DFT results

crystal  space group  case  theory  HSE06 adsorption energy of NH3 [eV]
monoclinic FeO4Ta  P2/c, monoclinic  (010) surface plane, slab: large  the study of adsorption in HSE06 (starting from r2SCAN's structures)  -1.01
rhombohedral BeTe2Zn  R3m, rhombohedral  (11-20) surface plane, slab: large  the study of adsorption in HSE06 (starting from r2SCAN's structures)  -1.47
spinel Ga2MgO4  Fd-3m, cubic  (100) surface plane  the study of adsorption in HSE06 (starting from r2SCAN's structures)  -0.64
beta-Fe2Mo3O12  -  (100) surface plane, slab: large  the study of adsorption in HSE06 (starting from r2SCAN's structures)  -1.05
Pt2SiP2Se  Pca21  (010) surface, slab: large  the study of adsorption in HSE06 (starting from r2SCAN+rVV10's structures)  -1.13